DFT results

Q: What does r2SCAN+SOC give for In4PNSb2 in Amm2?
A: The energy of formation is 0.0 eV/atom.

Q: What does HSE06 give for rhombohedral Mg$_{2}$CdTeO$_{6}$ in R3, #146 (remark: doubtful: it includes the strain energy of another functional's geometry)?
A: The energy of formation is -1.8 eV/atom.

Task: estimate the MS2 result for rhombohedral Hf$_{2}$GaSi$_{3}$ in R$\bar{3}$m, #166 (remark: doubtful: it includes the strain energy of another functional's geometry).
Answer: energy of formation -0.1 eV/atom

Q: What does HSE06 give for trigonal Cs$_{3}$Cl$_{2}$I in P$\bar{3}$m1, #164?
A: The energy of formation is -2.0 eV/atom.